Computed values

Calculations on TlBr3 (space group I4_132) (temperature: 300) with Boltzmann equation in PET-MAD (on a structure that the potential relaxed and DFT didn't) yield a mean lattice thermal conductivity κ_L at 300 K (BTE, machine learning potential) of 0.30 W/mK, a lattice thermal conductivity along the most conductive direction at 300 K from the Boltzmann transport equation with a machine-learned potential of 0.30 W/mK, a phonon thermal conductivity κ_ph in the direction where it is lowest, from the Boltzmann equation with an ML potential at 300 K of 0.30 W/mK, a max-to-min anisotropy ratio of the phonon thermal conductivity at 300 K from BTE calculations with a machine-learned force field of 1.00, a direction-averaged LTC in the isotopically pure limit at 300 K (MLP-based phonon BTE) of 0.30 W/mK and a mean frequency-normalised phonon linewidth at 300 K from MLIP-based Boltzmann transport of 7.7 %.